GeS in Cmcm / r²SCAN+D4 / shear modulus of elasticity 19 GPa / Young modulus 46 GPa
Al2Sc6N in Fm-3m / r²SCAN / shear modulus of elasticity 54 GPa / Young modulus 134 GPa
V2ZrCaO8 in I-4m2 / r²SCAN+rVV10 / shear modulus of elasticity 57 GPa / Young modulus 153 GPa
cubic NiP2 / r²SCAN / shear modulus of elasticity 119 GPa / Young modulus 285 GPa
Al10Re2Th in Cmcm / r²SCAN / shear modulus of elasticity 79 GPa / Young modulus 197 GPa
Nb2Ta3 in I4/mmm / r²SCAN / shear modulus of elasticity 49 GPa / Young modulus 136 GPa
Sc3BiTe2 in Immm / r²SCAN+D4 / shear modulus of elasticity 36 GPa / Young modulus 93 GPa
Li7SbO6 in R3 / r²SCAN / shear modulus of elasticity 62 GPa / Young modulus 154 GPa